Q: What does G0W0@HSE06 give for tetragonal GeVO4 (I41md)?
A: The G0W0/HSE06 lowest spin-allowed direct bandgap is 3.18 eV, the CBM spin splitting ΔE_CBM (G₀W₀/HSE06) is 0.00 eV, the E_g (G0W0/HSE06) is 3.14 eV and the VBM spin splitting (G0W0, HSE06 starting point) is 0.00 eV.

Q: What does r2SCAN give for the (10-1) surface of monoclinic MgTi5N6 (C2/m)?
A: The surface energy σ is 1.44 J m⁻².